BiTeCl (bismuth tellurochloride) (P6$_{3}$mc), 2D sheet, 2 layers; RPBE+D3 (remark: doubtful); ionization energy: 6.76 eV
SiSn(0001) surface (P6$_{3}$/mmc), 6.9 Å film, hydrogen-capped; HSE06@PBE; ionization energy: 4.97 eV
Bi$_{2}$Te$_{3}$ (bismuth telluride) (R$\bar{3}$m), 2D sheet, 1 layer; PBE+D3(BJ); ionization energy: 5.36 eV; vs observed: Bi2Te3 (R-3m): ionisation energy 5.3 eV (photoemission threshold)
MoSSe (P6$_{3}$mc), 2D sheet, 2 layers; DFT-LDA (remark: doubtful); ionization energy: 4.50 eV
AlGa3TeSeS2, sheet; DFT (PBEsol) (remark: doubtful); ionization energy: 5.16 eV
Ga$_{2}$TeSe (R3m), 2D sheet, 1 layer; DFT-LDA (remark: doubtful); ionization energy: 5.56 eV
β-zirconium nitride chloride, 2D sheet, 2 layers; vdW-DF-cx; ionization energy: 6.64 eV
Y2Sc3AlN6 (C2/m), (010) surface, 9.7 Å film; rVV10; ionization energy: 3.14 eV
rock-salt magnesium oxide(001) surface, 4.3 Å film; HSE06 hybrid DFT; ionization energy: 6.37 eV; vs observed: MgO (Fm-3m): ionisation energy 9.1 eV (UPS)
copper indium scandium oxide Cu$_{2}$InScO$_{4}$ (P$\bar{3}$m1), (11$\bar{2}$0) surface plane, 6.5 Å film; r2SCAN+D3(BJ); ionization energy: 4.49 eV
paraguanajuatite (bismuth selenide), 2D sheet, 1 layer; PBE+D3; ionization energy: 6.01 eV
strontium hafnium tin oxide Sr$_{2}$HfSnO$_{6}$ (I4/m), (100) surface plane, 11.4 Å film; revPBE; ionization energy: 5.61 eV